{"compound": "Sc2InAlO6", "space_group": "R3", "method": "DFT-r2SCAN", "harmonic average of the effective mass of holes over crystal directions [mₑ]": 1.789}
{"compound": "BaInAs", "space_group": "P3m1", "method": "DFT-PBEsol", "harmonic average of the effective mass of holes over crystal directions [mₑ]": 0.245}
{"compound": "Al2InGaO6", "space_group": "R3", "method": "BLYP+D3", "remark": "doubtful", "harmonic average of the effective mass of holes over crystal directions [mₑ]": 2.272}
{"compound": "Sc2B3N5", "space_group": "Fmm2", "method": "rev-vdW-DF2", "harmonic average of the effective mass of holes over crystal directions [mₑ]": 1.328}
{"compound": "Cd4P6ICl", "space_group": "C2", "method": "DFT-PBE", "harmonic average of the effective mass of holes over crystal directions [mₑ]": 0.517}
{"compound": "ScY2AlO6", "space_group": "R3", "method": "DFT-PBEsol", "remark": "doubtful", "harmonic average of the effective mass of holes over crystal directions [mₑ]": 1.832}
{"compound": "Ga2YBN4", "space_group": "P3m1", "method": "optB88-vdW", "harmonic average of the effective mass of holes over crystal directions [mₑ]": 1.570}
{"compound": "Y2GaAlP4", "space_group": "Cm", "method": "DFT-PBE", "harmonic average of the effective mass of holes over crystal directions [mₑ]": 1.243}
{"compound": "MgHgZn3S5", "space_group": "R3m", "method": "DFT (LDA)", "harmonic average of the effective mass of holes over crystal directions [mₑ]": 0.463}
{"compound": "Cs3KRb2Cl3Br3", "space_group": "Cmm2", "system": "+2.4% biaxial strain in the (010) plane", "method": "DFT-r2SCAN", "remark": "doubtful", "harmonic average of the effective mass of holes over crystal directions [mₑ]": 1.732}
{"compound": "GeSi2O6", "space_group": "C222", "system": "-1.5% biaxial strain in the (001) plane", "method": "DFT-PBE", "remark": "doubtful", "harmonic average of the effective mass of holes over crystal directions [mₑ]": 2.407}
{"compound": "Sn3ZrS4Se4", "space_group": "P-3m1", "method": "vdW-DF", "harmonic average of the effective mass of holes over crystal directions [mₑ]": 0.642}
{"compound": "InGaPAs", "space_group": "I212121", "method": "DFT-PBEsol", "harmonic average of the effective mass of holes over crystal directions [mₑ]": 0.077}
{"compound": "ordered AlAs0.5Sb0.5", "space_group": "Pmn21", "method": "RPBE", "harmonic average of the effective mass of holes over crystal directions [mₑ]": 0.340}
{"compound": "MnZrO3", "space_group": "R3c", "method": "DFT-r2SCAN", "remark": "doubtful", "harmonic average of the effective mass of holes over crystal directions [mₑ]": 6.050}
{"compound": "ordered AlP0.25As0.75", "space_group": "Amm2", "method": "PBEsol+D3(BJ)", "harmonic average of the effective mass of holes over crystal directions [mₑ]": 0.264, "Voigt–Reuss–Hill shear modulus [GPa]": 41.08, "Young's modulus (Voigt–Reuss–Hill average) [GPa]": 105.3, "polycrystalline Poisson's ratio ν (Hill average)": 0.281, "Vickers hardness (empirical model) [GPa]": 6.204}
{"compound": "ordered Sn0.25Si0.75O2", "space_group": "Immm", "method": "PBE+D3", "harmonic average of the effective mass of holes over crystal directions [mₑ]": 1.403}
{"compound": "GaAlPSb", "space_group": "P3m1", "method": "optB86b-vdW", "remark": "doubtful: the gap is so narrow that the bands may be inverted", "harmonic average of the effective mass of holes over crystal directions [mₑ]": 0.155}
{"compound": "ZnN4H8Br2", "space_group": "C2/m", "method": "DFT-PBEsol", "harmonic average of the effective mass of holes over crystal directions [mₑ]": 1.700}
{"compound": "Pb4SSe2Te", "space_group": "R3m", "method": "DFT (LDA)", "remark": "doubtful", "harmonic average of the effective mass of holes over crystal directions [mₑ]": 0.118}
{"compound": "ordered Hf0.25Ti0.75O2", "space_group": "C222", "system": "+1.5% uniaxial strain along [100]", "method": "DFT (LDA)", "remark": "doubtful", "harmonic average of the effective mass of holes over crystal directions [mₑ]": 2.154}
{"compound": "Hf3Ge3N8", "space_group": "P-6", "method": "DFT-r2SCAN", "harmonic average of the effective mass of holes over crystal directions [mₑ]": 1.370}
{"compound": "PbAl2S4", "space_group": "Cccm", "system": "+1% biaxial strain in the (001) plane", "method": "DFT (LDA)", "harmonic average of the effective mass of holes over crystal directions [mₑ]": 0.740}
{"compound": "Ruddlesden–Popper Li2La2Ti3O10", "system": "at 4 GPa", "method": "DFT-PBEsol", "harmonic average of the effective mass of holes over crystal directions [mₑ]": 1.330}
{"compound": "NaCuO", "space_group": "I4/mmm", "method": "DFT-PBEsol", "harmonic average of the effective mass of holes over crystal directions [mₑ]": 3.436}
{"compound": "TiSn2S6", "space_group": "P-3m1", "method": "DFT (LDA)", "harmonic average of the effective mass of holes over crystal directions [mₑ]": 0.892}
{"compound": "ScAlN2", "space_group": "P3m1", "system": "-3.6% uniaxial strain along [11-20]", "method": "DFT-PBEsol", "remark": "doubtful", "harmonic average of the effective mass of holes over crystal directions [mₑ]": 3.036}
{"compound": "K2GeAs2", "space_group": "Ibam", "method": "WC", "harmonic average of the effective mass of holes over crystal directions [mₑ]": 0.978}
{"compound": "Ti5SiN8", "space_group": "F-43m", "system": "+2% biaxial strain in the (001) plane, other dimensions held", "method": "DFT-PBEsol", "harmonic average of the effective mass of holes over crystal directions [mₑ]": 0.576}
{"compound": "Hf4PtS2Se8", "space_group": "P3m1", "method": "r²SCAN+D3(BJ)", "harmonic average of the effective mass of holes over crystal directions [mₑ]": 1.638}
{"compound": "ordered Ba0.5Ca0.5F2", "space_group": "P4/mmm", "system": "+1% biaxial strain in the (001) plane", "method": "DFT-PBE", "remark": "doubtful", "harmonic average of the effective mass of holes over crystal directions [mₑ]": 2.762}
{"compound": "ordered InSe0.5S0.5", "space_group": "P-6m2", "method": "DFT (LDA)", "harmonic average of the effective mass of holes over crystal directions [mₑ]": 0.121}